When antipolar o-ZrO$_2$ (Pbca) containing 3.12% Al and 3.12% Sc on a cation basis plus compensating V_O on 1.56% of the O sublattice (stress-free, one quasi-random Zr30AlScO63 cell) is calculated with r2SCAN (remark: not checked against measurements), the shortest edge of the pseudocubic cell is 5.039 Å, the middle edge of the pseudocubic cell is 5.095 Å and the longest edge of the pseudocubic cell is 5.251 Å.
When monoclinic ZrO$_2$, space group P21/c, with Ti substituted on 25% of the cation sublattice (stress-free, one quasi-random Zr24Ti8O64 cell) is calculated with r²SCAN+rVV10 (remark: not checked against measurements), the shortest edge of the pseudocubic cell is 5.053 Å, the middle edge of the pseudocubic cell is 5.138 Å and the longest edge of the pseudocubic cell is 5.265 Å.
When antipolar orthorhombic (Pbca) ZrO2 with Sb on 18.8% of the cation sites and compensating vacancies on 4.69% of the O sites (stress-free, one quasi-random Zr26Sb6O61 cell) is calculated with r²SCAN+rVV10 (remark: not checked against measurements; a more distorted form of the stress-free antipolar phase is lower), the shortest edge of the pseudocubic cell is 5.090 Å, the middle edge of the pseudocubic cell is 5.133 Å and the longest edge of the pseudocubic cell is 5.294 Å.
When antipolar o-HfO$_2$ (Pbca) containing 6.25% Y and 3.12% Si on a cation basis plus compensating V_O on 1.56% of the O sublattice (stress-free, one quasi-random Hf29Y2SiO63 cell) is calculated with r²SCAN+rVV10 (remark: not checked against measurements), the shortest edge of the pseudocubic cell is 5.014 Å, the middle edge of the pseudocubic cell is 5.071 Å and the longest edge of the pseudocubic cell is 5.217 Å.
We ran r²SCAN+rVV10 on La,Ge-codoped t-Hf$_{0.5}$Zr$_{0.5}$O$_2$ (P42/nmc) with 12.5% La and 6.25% Ge on the cation sublattice and 3.12% of O sites vacant for charge compensation (stress-free, one quasi-random Hf13Zr13La4Ge2O62 cell) (remark: not checked against measurements; the tetragonal cell is distorted, and is tetragonal only on average) and found that its shortest edge of the pseudocubic cell is 5.124 Å, its middle edge of the pseudocubic cell is 5.172 Å and its longest edge of the pseudocubic cell is 5.207 Å.
We ran LDA on monoclinic Hf$_{0.5}$Zr$_{0.5}$O$_2$, space group P21/c, with Ge substituted on 6.25% of the cation sublattice (clamped to the polar phase's (001) plane at +1% biaxial strain, in its own lowest orientation, one quasi-random Hf15Zr15Ge2O64 cell) (remark: not checked against measurements) and found that its shortest edge of the pseudocubic cell is 5.027 Å, its middle edge of the pseudocubic cell is 5.098 Å and its longest edge of the pseudocubic cell is 5.266 Å.
When antipolar orthorhombic (Pbca) Hf0.5Zr0.5O2 with Ge on 18.8% of the cation sites (stress-free, one quasi-random Hf13Zr13Ge6O64 cell) is calculated with PBEsol (remark: not checked against measurements), the shortest edge of the pseudocubic cell is 4.987 Å, the middle edge of the pseudocubic cell is 5.046 Å and the longest edge of the pseudocubic cell is 5.159 Å.
We ran r2SCAN on the monoclinic P21/c phase of ZrO$_2$ with 1.56% of the O atoms removed for charge compensation and 6.25% of the cations replaced by La, layer by layer, in adjacent cation planes normal to the b axis of the ferroelectric phase (stress-free, Zr30La2O63 cell) (remark: not checked against measurements) and found that its shortest edge of the pseudocubic cell is 5.178 Å, its middle edge of the pseudocubic cell is 5.260 Å and its longest edge of the pseudocubic cell is 5.341 Å.
When antipolar orthorhombic Pbca Hf$_{0.5}$Zr$_{0.5}$O$_2$ (clamped to the polar phase's (001) plane at -2% biaxial strain, in its own lowest orientation, one quasi-random Hf16Zr16O64 cell) is calculated with LDA (remark: not checked against measurements), the shortest edge of the pseudocubic cell is 4.897 Å, the middle edge of the pseudocubic cell is 5.094 Å and the longest edge of the pseudocubic cell is 5.198 Å.
We ran r2SCAN on P21/c ZrO$_2$ with 12.5% of the cations replaced by Al and 12.5% by Ta (stress-free, one quasi-random Zr24Al4Ta4O64 cell) (remark: not checked against measurements) and found that its shortest edge of the pseudocubic cell is 5.086 Å, its middle edge of the pseudocubic cell is 5.100 Å and its longest edge of the pseudocubic cell is 5.328 Å.
We ran LDA on monoclinic Hf$_{0.5}$Zr$_{0.5}$O$_2$, space group P21/c, doped with europium (18.8% of cation sites) and containing 4.69% compensating oxygen vacancies (stress-free, one quasi-random Hf13Zr13Eu6O61 cell) (remark: not checked against measurements) and found that its shortest edge of the pseudocubic cell is 5.158 Å, its middle edge of the pseudocubic cell is 5.185 Å and its longest edge of the pseudocubic cell is 5.286 Å.
When the P42/nmc polymorph of HfO$_2$ with an overall cation-site Y occupancy of 6.25%, a compensating O-site vacancy fraction of 1.56% and the dopants ordered to fill contiguous cation planes one at a time, perpendicular to the polar polymorph's c axis (stress-free, Hf30Y2O63 cell) is calculated with PBEsol (remark: not checked against measurements), the shortest edge of the pseudocubic cell is 5.069 Å, the middle edge of the pseudocubic cell is 5.074 Å and the longest edge of the pseudocubic cell is 5.149 Å.
When monoclinic (P21/c) Hf0.5Zr0.5O2 with Sn on 12.5% of the cation sites (stress-free, one quasi-random Hf14Zr14Sn4O64 cell) is calculated with r²SCAN+rVV10 (remark: not checked against measurements), the shortest edge of the pseudocubic cell is 5.110 Å, the middle edge of the pseudocubic cell is 5.188 Å and the longest edge of the pseudocubic cell is 5.293 Å.
We ran PBEsol on Pca2₁ ZrO$_2$ with 6.25% Ce on the cation sites (clamped to the polar phase's (111) plane at +3% biaxial strain, in its own lowest orientation, one quasi-random Zr30Ce2O64 cell) (remark: not checked against measurements) and found that its shortest edge of the pseudocubic cell is 5.145 Å, its middle edge of the pseudocubic cell is 5.145 Å and its longest edge of the pseudocubic cell is 5.339 Å.
We ran r2SCAN on O-deficient t-ZrO$_2$ (P42/nmc) with 1.56% of O sites vacant and uncompensated (clamped to the polar phase's (001) plane at -2% biaxial strain, in its own lowest orientation, Zr32O63 cell) (remark: not checked against measurements) and found that its shortest edge of the pseudocubic cell is 4.971 Å, its middle edge of the pseudocubic cell is 5.130 Å and its longest edge of the pseudocubic cell is 5.178 Å.
When Sr/Mo co-doped tetragonal ZrO$_2$ (P42/nmc) with 6.25% Sr and 6.25% Mo on the cation sites (stress-free, one quasi-random Zr28Sr2Mo2O64 cell) is calculated with LDA (remark: not checked against measurements), the shortest edge of the pseudocubic cell is 5.054 Å, the middle edge of the pseudocubic cell is 5.104 Å and the longest edge of the pseudocubic cell is 5.123 Å.